1. bixbyite In$_2$O$_3$(111) with a bridging hydroxyl coverage of 3.4 OH/nm², reaction O-H* + MgCp2 → O-Mg(C5H5)* + CpH (first ligand exchange), surface cell area 1.78 nm²: r²SCAN+rVV10 length of the new Mg-O bond in the product 1.94 Å